Relaxed structures from a DFT study of Cl on C's site next to Sc on Si's site in SiC (P63mc); 4H polytype, on the quasi-cubic site of C and the quasi-cubic site of Si

They can include metastable forms, forms that only their symmetry keeps from distorting, and reference structures, such as a clean host or a free molecule. Many lattices were held, and may come from another functional. Learned potentials proposed many of the starting structures, and made any amorphous part.

A supercell with the defect (79 C, 1 Cl, 1 Sc and 79 Si atoms, charge +1, net moment 1 μB), relaxed in HSE06:
160
Lattice="-6.1558 10.6622 0 7.6948 -2.6655 -10.0772 -12.3116 -5.3311 0" pbc="T T T"
Si -3.083 -0.008 -10.076
Cl -10.779 2.671 -8.253
C -6.179 -5.304 -8.199
C -3.057 -5.3 -8.196
C -7.692 -2.663 -8.187
C -4.617 -2.666 -8.194
C 1.515 -2.657 -8.185
C 4.572 -2.661 -8.202
C -1.534 -2.646 -8.183
C -9.239 -0.056 -8.22
C -6.135 -0.008 -8.205
C -3.07 -0.004 -8.182
C 0.002 0.005 -8.184
C 3.075 0.001 -8.184
C -1.537 2.646 -8.185
C -7.635 2.702 -8.215
C -4.592 2.66 -8.188
C 1.537 2.664 -8.182
C -6.155 5.336 -8.187
C -3.087 5.328 -8.194
C -0.02 5.302 -8.202
Si -0.01 -3.553 -7.556
Si -6.172 -3.518 -7.556
Si -3.067 -3.512 -7.559
Si -7.674 -0.89 -7.551
Si -4.611 -0.89 -7.569
Si 4.602 -0.882 -7.553
Si -6.126 1.763 -7.551
Si -3.075 1.768 -7.554
Si 3.08 1.783 -7.559
Si -7.681 4.448 -7.551
Si -4.623 4.433 -7.559
Si -1.57 4.405 -7.564
Si 1.54 4.434 -7.557
Si -3.132 7.101 -7.563
Si -4.62 -5.895 -7.471
Si -1.53 -0.875 -7.544
Si 1.529 -0.881 -7.549
Si 0.005 1.769 -7.548
Si -0.283 6.952 -7.475
Si -8.721 1.485 -7.381
C -7.691 -6.223 -5.667
C -9.234 -3.552 -5.665
C -6.161 -3.553 -5.662
C -3.086 -3.552 -5.67
C -10.773 -0.878 -5.668
C -7.697 -0.897 -5.655
C -4.626 -0.893 -5.675
C -12.332 1.768 -5.665
C -6.145 1.78 -5.654
C -3.079 1.775 -5.661
C -7.696 4.441 -5.658
C -4.619 4.441 -5.663
C -1.545 4.443 -5.675
C -10.774 4.461 -5.661
C -6.162 7.106 -5.664
C -3.083 7.106 -5.674
C -1.535 -0.882 -5.639
C 1.531 -0.884 -5.642
C -9.213 1.769 -5.633
C 0.001 1.773 -5.641
Si -10.768 -2.655 -5.052
Si -3.094 -0.003 -5.051
Si 3.082 0.003 -5.05
Si -10.769 2.664 -5.06
Si -1.544 2.67 -5.05
Si -4.618 7.992 -5.05
Si -6.172 -5.318 -5.023
Si -7.698 -2.667 -5.029
Si -4.623 -2.661 -5.039
Si -1.547 -2.669 -5.049
Si -9.228 -0.018 -5.01
Si -6.159 0 -5.039
Si -0.001 0.003 -4.989
Si -7.669 2.674 -5.007
Si -4.61 2.668 -5.03
Si -9.215 5.343 -5.024
Si -6.152 5.333 -5.035
Si -3.084 5.329 -5.043
Si -0.003 5.31 -5.028
Si -1.562 8.006 -5.025
C -9.199 -5.338 -3.175
C -4.623 -2.668 -3.151
C -10.762 -2.63 -3.175
C -12.314 0.002 -3.151
C -6.169 -0.001 -3.151
C -3.116 -0.01 -3.175
C -10.776 2.664 -3.174
C -1.547 2.696 -3.176
C -12.302 5.329 -3.151
C -3.076 5.333 -3.161
C -7.722 7.971 -3.175
C -4.597 7.977 -3.176
C -7.695 -2.666 -3.141
C -9.234 0.006 -3.138
C -13.85 2.665 -3.15
C -7.69 2.672 -3.133
C -4.617 2.668 -3.141
C -9.238 5.322 -3.15
C -6.155 5.33 -3.147
C -0.001 0.002 -3.026
Si -10.659 -4.375 -2.547
Si -7.672 -4.44 -2.511
Si -12.311 -1.774 -2.527
Si -9.222 -1.76 -2.507
Si -6.158 -1.774 -2.516
Si -3.087 -1.78 -2.53
Si -13.855 0.887 -2.521
Si -10.775 0.891 -2.521
Si -7.696 0.895 -2.512
Si -4.642 0.89 -2.516
Si -1.654 0.951 -2.55
Si -9.237 3.548 -2.519
Si -15.388 3.555 -2.523
Si -12.308 3.554 -2.522
Si -6.151 3.559 -2.506
Si -3.085 3.57 -2.515
Si -10.767 6.22 -2.517
Si -7.701 6.201 -2.514
Si -4.608 6.207 -2.518
Si -6.16 8.76 -2.549
C -10.519 -4.294 -0.701
Sc -0.002 0.003 -0.661
C -1.792 1.027 -0.703
C -6.164 8.605 -0.703
C -12.311 -1.779 -0.631
C -6.155 -1.772 -0.621
C -9.204 -1.721 -0.615
C -13.85 0.889 -0.63
C -10.781 0.891 -0.626
C -7.705 0.907 -0.621
C -4.68 0.888 -0.621
C -9.246 3.535 -0.626
C -15.39 3.559 -0.628
C -12.303 3.554 -0.629
C -6.159 3.558 -0.615
C -3.099 3.592 -0.621
C -13.784 6.22 -0.624
C -10.753 6.216 -0.624
C -7.722 6.168 -0.621
C -4.596 6.185 -0.627
C -9.236 8.885 -0.633
Si -7.688 -2.664 -0.004
Si -10.73 -2.622 -0.027
Si -15.388 0.005 0
Si -12.317 0.003 -0.01
Si -9.23 0.031 0
Si -6.19 0.004 -0.002
Si -3.143 0.011 -0.033
Si -13.843 2.664 -0.011
Si -7.697 2.672 0
Si -4.625 2.668 -0.004
Si -1.577 2.701 -0.029
Si -12.279 5.327 0
Si -9.242 5.301 -0.002
Si -6.154 5.328 -0.002
Si -15.328 5.353 -0.024
Si -7.716 7.939 -0.032
Si -4.609 7.948 -0.025
Si -10.777 7.993 -0.011
